{"formula": "surface reaction CH2CH(ads) + O(ads) → CH2C(ads) + OH(ads) on Ir(100)", "xc": "harmonic transition-state theory on optB88-vdW//rev-vdW-DF2", "remark": "the same calculation in rev-vdW-DF2 missed its lab check on barriers", "log10 of the site-normalized forward rate constant in s⁻¹ at unit coverages, 200 °C": 5.5, "log10 of the site-normalized forward rate constant in s⁻¹ at unit coverages, 300 °C": 6.8, "log10 of the site-normalized forward rate constant in s⁻¹ at unit coverages, 400 °C": 7.8, "log10 of the reverse rate constant in s⁻¹ at 300 °C, per site at unit coverages": 5.2}
{"formula": "the reaction N2H4* → NH2NH* + H* on Mo(321) precovered with 1.2 C6H6 per nm²", "case": "1.67 nm² cell", "xc": "harmonic transition-state theory on r2SCAN+rVV10//rev-vdW-DF2", "remark": "the same calculation in rev-vdW-DF2 missed its lab check on clean surfaces' barriers", "log10 of the forward rate constant in s⁻¹ at 200 °C": 8.8, "log10 of the forward rate constant in s⁻¹ at 300 °C": 9.5, "log10 of the forward rate constant in s⁻¹ at 400 °C": 10.1, "log10 of the reverse rate constant in s⁻¹ at 300 °C, per site at unit coverages": -3.1}
{"formula": "the reaction SiCH3* → CH3* + Si* on Si-terminated TaSi2(10-12) precovered with 11.8 Si per nm²", "case": "1.53 nm² cell", "xc": "harmonic transition-state theory on rev-vdW-DF2", "remark": "this method missed its lab check on clean surfaces' barriers; the surface itself rearranges; the barrier may be too high, as the path starts above the reactants' lowest state", "log10 of the forward rate constant in s⁻¹ at 200 °C": -5.9, "log10 of the forward rate constant in s⁻¹ at 300 °C": -2.6, "log10 of the forward rate constant in s⁻¹ at 400 °C": -0.3, "log10 of the reverse rate constant in s⁻¹ at 300 °C, per site at unit coverages": -6.0}
{"formula": "Rh(acac)(CO)2* → Rh(acac)(CO)* + CO* on Rh(211) with 11.2 H per nm² preadsorbed", "case": "1.78 nm² cell, acac: acetylacetonate", "xc": "harmonic transition-state theory on rev-vdW-DF2", "remark": "this method missed its lab check on clean surfaces' barriers; may be too fast, as any rise to the separated fragments isn't counted", "log10 of the forward rate constant in s⁻¹ at 200 °C": 11.6, "log10 of the forward rate constant in s⁻¹ at 300 °C": 11.9, "log10 of the forward rate constant in s⁻¹ at 400 °C": 12.0, "base-10 logarithm of the reaction probability per incident gas molecule at 300 °C, if not blocked by the layer": 0.0}
{"formula": "PH* dissociation to H* and P* on the Al/Ru-terminated RuAl(110) surface", "xc": "harmonic transition-state theory on r2SCAN+rVV10//rev-vdW-DF2", "remark": "the same calculation in rev-vdW-DF2 missed its lab check on barriers; the slab's lower magnetic state isn't used", "log10 of the forward rate constant in s⁻¹ at 200 °C": 10.1, "log10 of the forward rate constant in s⁻¹ at 300 °C": 10.6, "log10 of the forward rate constant in s⁻¹ at 400 °C": 10.9, "log10 of the reverse rate constant in s⁻¹ at 300 °C, per site at unit coverages": 1.2}
{"formula": "the reaction Ni(dmap)2* → Ni(CH3N(CH3)CH2C(CH3)O)(dmap)* + H* on Ni/Si-terminated NiSi(111) precovered with 2.6 N(CH3)2 per nm²", "case": "1.54 nm² cell, dmap: 1-dimethylamino-2-propoxide", "xc": "harmonic transition-state theory on r2SCAN+rVV10//rev-vdW-DF2", "remark": "the same calculation in rev-vdW-DF2 missed its lab check on clean surfaces' barriers; the layer rearranges into a higher form than its reference, and a lower one may exist; a lower path, on which other bonds change too, may exist; may be too fast, as any rise to the separated fragments isn't counted", "log10 of the forward rate constant in s⁻¹ at 200 °C": -6.8, "log10 of the forward rate constant in s⁻¹ at 300 °C": -3.3, "log10 of the forward rate constant in s⁻¹ at 400 °C": -0.8}
{"formula": "splitting of RuO(CH2CHCHCH2)* into co-products RuO* and CH2CHCHCH2* on the (10-15) face of ruthenium", "xc": "harmonic transition-state theory on r2SCAN+rVV10//rev-vdW-DF2", "remark": "the same calculation in rev-vdW-DF2 missed its lab check on barriers; a bond is so stretched that an adsorbate may be little more than its pieces", "log10 of the forward rate constant in s⁻¹ at 200 °C": 9.2, "log10 of the forward rate constant in s⁻¹ at 300 °C": 9.8}
{"formula": "reaction SiH2I2* → SiHI2* + H* on Ni-terminated δ-Ni2Si(100) (b < a < c) with 22.9 Ni per nm² preadsorbed", "case": "1.05 nm² cell", "xc": "harmonic transition-state theory on RPBE//rev-vdW-DF2", "remark": "it may split as it lands; the saddle is mainly another motion than the bond's breaking; further bonds break past the saddle", "log10 of the forward rate constant in s⁻¹ at 200 °C": 11.5, "log10 of the forward rate constant in s⁻¹ at 300 °C": 11.7, "log10 of the forward rate constant in s⁻¹ at 400 °C": 11.8}
{"formula": "the reaction Al(CH3)* → Al* + CH3* on Al-terminated Ni2Al3(10-11)", "xc": "harmonic transition-state theory on RPBE//rev-vdW-DF2", "remark": "the barrier may be too low, as DFT didn't follow the whole path", "log10 of the forward rate constant in s⁻¹ at 200 °C": 2.3, "log10 of the forward rate constant in s⁻¹ at 300 °C": 4.0, "log10 of the forward rate constant in s⁻¹ at 400 °C": 5.2, "log10 of the reverse rate constant in s⁻¹ at 300 °C, per site at unit coverages": 3.5}
{"formula": "reaction Mo(N(CH3)2)4* → Mo(CH3NCH2)(N(CH3)2)3* + H* on Mo/Si-terminated tetragonal MoSi2(110)", "xc": "harmonic transition-state theory on optB88-vdW//rev-vdW-DF2", "remark": "the same calculation in rev-vdW-DF2 missed its lab check on barriers", "log10 of the forward rate constant in s⁻¹ at 200 °C": 7.1, "log10 of the forward rate constant in s⁻¹ at 300 °C": 8.2, "log10 of the forward rate constant in s⁻¹ at 400 °C": 8.9, "log10 of the reverse rate constant in s⁻¹ at 300 °C, per site at unit coverages": 6.3, "common logarithm of the reaction probability per molecule striking the surface from the gas at 300 °C": 0.0}
{"formula": "reaction ScCp3* → ScCp2* + (Cp)* on Al/Sc-terminated Al3Sc(111) precovered with 3.4 C2H5 per nm²", "case": "2.03 nm² cell", "xc": "harmonic transition-state theory on rev-vdW-DF2", "remark": "this method missed its lab check on clean surfaces' barriers; the layer rearranges into a higher form than its reference, and a lower one may exist; only an estimate, as no saddle converged; may be too fast, as any rise to the separated fragments isn't counted", "log10 of the forward rate constant in s⁻¹ at 200 °C": 11.1, "log10 of the forward rate constant in s⁻¹ at 300 °C": 11.2, "log10 of the forward rate constant in s⁻¹ at 400 °C": 11.2}
{"formula": "reaction Si(CH3)(N(CH3)2)* → SiN(CH3)2* + CH3* on W(110)", "xc": "harmonic transition-state theory on optB88-vdW//rev-vdW-DF2", "remark": "the same calculation in rev-vdW-DF2 missed its lab check on barriers", "log10 of the forward rate constant in s⁻¹ at 200 °C": 1.6, "log10 of the forward rate constant in s⁻¹ at 300 °C": 3.5, "log10 of the forward rate constant in s⁻¹ at 400 °C": 4.8, "log10 of the reverse rate constant in s⁻¹ at 300 °C, per site at unit coverages": 1.3}
{"formula": "the reaction AlH3(N(CH3)3)* → AlH2(N(CH3)3)* + H* on Al/Ni-terminated NiAl(110) precovered with 1.2 iPr-dad per nm²", "case": "1.64 nm² cell, iPr-dad: 1,4-diisopropyl-1,4-diazabutadiene", "xc": "harmonic transition-state theory on r2SCAN+rVV10//rev-vdW-DF2", "remark": "the same calculation in rev-vdW-DF2 missed its lab check on clean surfaces' barriers; may be too fast, as any rise to the separated fragments isn't counted", "log10 of the forward rate constant in s⁻¹ at 200 °C": 12.8, "log10 of the forward rate constant in s⁻¹ at 300 °C": 12.9, "log10 of the forward rate constant in s⁻¹ at 400 °C": 12.9, "base-10 logarithm of the reaction probability per incident gas molecule at 300 °C, if not blocked by the layer": 0.0}
{"formula": "the reaction RuH(PF3)2* → RuH(PF3)* + PF3* on Ru/Si-terminated CsCl-type RuSi(110) precovered with 12.3 Si per nm²", "case": "0.97 nm² cell", "xc": "harmonic transition-state theory on rev-vdW-DF2", "remark": "this method missed its lab check on clean surfaces' barriers; the surface itself rearranges", "log10 of the forward rate constant in s⁻¹ at 200 °C": 2.1, "log10 of the forward rate constant in s⁻¹ at 300 °C": 4.1, "log10 of the forward rate constant in s⁻¹ at 400 °C": 5.5, "log10 of the reverse rate constant in s⁻¹ at 300 °C, per site at unit coverages": 7.2}
{"formula": "reaction Cu(iPr-amd)* → Cu(CH3CH(CH2)NC(CH3)NCH(CH3)CH3)* + H* on Al-terminated θ-CuAl2(001) precovered with 2.7 CH3CH(CH2)CH3 per nm²", "case": "1.83 nm² cell, iPr-amd: N,N'-diisopropylacetamidinate", "xc": "harmonic transition-state theory on RPBE//rev-vdW-DF2", "remark": "the surface itself rearranges; the layer rearranges into a lower form than its reference; counts from the reactant's rearranged layer; the search may have missed a lower arrangement of the layer; may be too fast, as any rise to the separated fragments isn't counted", "log10 of the forward rate constant in s⁻¹ at 200 °C": -5.9, "log10 of the forward rate constant in s⁻¹ at 300 °C": -2.7, "log10 of the forward rate constant in s⁻¹ at 400 °C": -0.4}
{"formula": "decomposition of TaF5* to TaF4* + F* over aluminum-terminated Al3Ta(110) with preadsorbed hydrogen (17.2 atoms/nm²)", "case": "1.4 nm² cell", "xc": "harmonic transition-state theory on RPBE//rev-vdW-DF2", "remark": "the surface itself rearranges; the search may have missed a lower arrangement of the layer; may include a further rebuilding of the surface; may be too fast, as any rise to the separated fragments isn't counted", "log10 of the forward rate constant in s⁻¹ at 200 °C": 5.0, "log10 of the forward rate constant in s⁻¹ at 300 °C": 6.2, "log10 of the forward rate constant in s⁻¹ at 400 °C": 7.1}
{"formula": "reaction N(CH3)2* → CH3NCH2* + H* on Al-terminated D023-ZrAl3(110)", "xc": "harmonic transition-state theory on RPBE//rev-vdW-DF2", "log10 of the forward rate constant in s⁻¹ at 200 °C": -0.7, "log10 of the forward rate constant in s⁻¹ at 300 °C": 1.8, "log10 of the forward rate constant in s⁻¹ at 400 °C": 3.5, "log10 of the reverse rate constant in s⁻¹ at 300 °C, per site at unit coverages": 11.1}
{"formula": "reaction Ti(CH3CH(CH3)O)4* → Ti(CH3CH(CH3)O)3(CH3C(CH3)O)* + H* on Si-terminated C54-TiSi2(111) precovered with 4.4 I per nm²", "case": "1.82 nm² cell", "xc": "harmonic transition-state theory on RPBE//rev-vdW-DF2", "remark": "may be too fast, as any rise to the separated fragments isn't counted; the reactant is unbound in this method, so this means little", "log10 of the forward rate constant in s⁻¹ at 200 °C": -12.7, "log10 of the forward rate constant in s⁻¹ at 300 °C": -8.5, "log10 of the forward rate constant in s⁻¹ at 400 °C": -5.6}
{"formula": "dissociation of adsorbed Ni(cyclo[CCHCHCHCH]) into Ni* and cyclo[CCHCHCHCH]* on Ni(111)", "xc": "harmonic transition-state theory on rev-vdW-DF2", "remark": "this method missed its lab check on barriers; an adsorbate's ring lies on the surface, and has nearly left its metal; the saddle has no imaginary mode on a rigid slab", "log10 of the forward rate constant in s⁻¹ at 200 °C": 4.2, "log10 of the forward rate constant in s⁻¹ at 300 °C": 5.7, "log10 of the forward rate constant in s⁻¹ at 400 °C": 6.7}
{"formula": "splitting of CH2C(O)CHC(CH)O* into co-products CH2C(O)CHCO* and CH* on the (111) face of platinum", "xc": "harmonic transition-state theory on RPBE//rev-vdW-DF2", "log10 of the forward rate constant in s⁻¹ at 200 °C": 3.8, "log10 of the forward rate constant in s⁻¹ at 300 °C": 5.4, "log10 of the forward rate constant in s⁻¹ at 400 °C": 6.5, "log10 of the reverse rate constant in s⁻¹ at 300 °C, per site at unit coverages": -1.3}
{"formula": "reaction NiCp(NO)* → Ni(NO)* + (Cp)* on Si-terminated NiSi2(111) precovered with 2.6 N(CH3)2 per nm²", "case": "1.15 nm² cell", "xc": "harmonic transition-state theory on RPBE//rev-vdW-DF2", "remark": "may be too fast, as any rise to the separated fragments isn't counted; the reactant is unbound in this method, so this means little", "log10 of the forward rate constant in s⁻¹ at 200 °C": 7.7, "log10 of the forward rate constant in s⁻¹ at 300 °C": 8.6, "log10 of the forward rate constant in s⁻¹ at 400 °C": 9.2}